{"formula": "CrPSe₄", "case": "two-dimensional crystal, both in-plane lattice constants changed by +2.4%", "xc": "PBEsol", "nearest-neighbor distance averaged over all atoms [angstrom]": 2.275, "z_max − z_min of the atomic positions [angstrom]": 3.697, "minimum distance from Se to its nearest neighbors [angstrom]": 2.200, "longest Se bond length in the first coordination shell [angstrom]": 2.564}
{"formula": "ordered YIn₀.₅Ga₀.₅O₃", "sg": "P6̄m2", "case": "in the unit cell of Sc₂InGaO₆", "xc": "PBE", "nearest-neighbor distance averaged over all atoms [angstrom]": 2.029, "mean distance between the yttrium site and the 6 closest atoms [angstrom]": 2.233}
{"formula": "PdSeS", "sg": "Pca2₁", "case": "+3% strain along [010], no Poisson relaxation", "xc": "rev-vdW-DF2", "nearest-neighbor distance averaged over all atoms [angstrom]": 2.304, "minimum distance from Pd to its nearest neighbors [angstrom]": 2.355, "longest Pd bond length in the first coordination shell [angstrom]": 2.477}
{"formula": "rhombohedral lanthanum aluminum oxide", "sg": "R3̄c", "case": "+3% strain along [0001], no Poisson relaxation", "xc": "PBEsol", "nearest-neighbor distance averaged over all atoms [angstrom]": 2.030, "minimum distance from La to its nearest neighbors [angstrom]": 2.476, "longest La bond length in the first coordination shell [angstrom]": 2.876}
{"formula": "Ba₂PbP₂", "sg": "Cmc2₁", "case": "in the unit cell of Ba₂PbAs₂", "xc": "PBEsol", "nearest-neighbor distance averaged over all atoms [angstrom]": 2.939, "average distance from the P site to its first coordination shell [angstrom]": 2.763}
{"formula": "Nb₅P₆", "sg": "P6₃/mcm", "case": "under biaxial strain of +1.5% in the (0001) plane, other dimensions fixed", "xc": "PBEsol", "nearest-neighbor distance averaged over all atoms [angstrom]": 2.503, "minimum distance from Nb to its nearest neighbors [angstrom]": 2.503, "longest Nb bond length in the first coordination shell [angstrom]": 2.581}
{"formula": "InGaTe2", "sg": "I222", "case": "+2% biaxial strain in the (100) plane, other dimensions held", "xc": "PBE", "nearest-neighbor distance averaged over all atoms [angstrom]": 2.912, "minimum distance from In to its nearest neighbors [angstrom]": 2.846, "longest In bond length in the first coordination shell [angstrom]": 3.646}
{"formula": "nickel monosilicide (NiSi)", "sg": "Pnma", "case": "in the unit cell of NiGe", "xc": "PBE", "nearest-neighbor distance averaged over all atoms [angstrom]": 2.351, "mean distance between the silicon site and the 6 closest atoms [angstrom]": 2.440}
{"formula": "GdAgS₂", "sg": "R3m", "case": "under biaxial strain of -3.6% in the (0001) plane, other dimensions fixed", "xc": "PBE", "nearest-neighbor distance averaged over all atoms [angstrom]": 2.524, "minimum distance from Ag to its nearest neighbors [angstrom]": 2.464, "longest Ag bond length in the first coordination shell [angstrom]": 2.767}
{"formula": "CdZn₅S₃Se₃", "sg": "Cm", "case": "under biaxial strain of +3% in the (100) plane, other dimensions fixed", "xc": "LDA", "nearest-neighbor distance averaged over all atoms [angstrom]": 2.395, "minimum distance from Se to its nearest neighbors [angstrom]": 2.420, "longest Se bond length in the first coordination shell [angstrom]": 2.599}
{"formula": "GaS", "case": "sheet", "xc": "PBEsol", "remark": "doubtful", "nearest-neighbor distance averaged over all atoms [angstrom]": 2.328, "mean distance between the sulfur site and the 3 closest atoms [angstrom]": 2.328}
{"formula": "TiGeC2", "sg": "P63mc", "case": "on the lattice of TiSiC2", "xc": "LDA", "nearest-neighbor distance averaged over all atoms [angstrom]": 1.937, "mean distance between the germanium site and the 4 closest atoms [angstrom]": 1.927}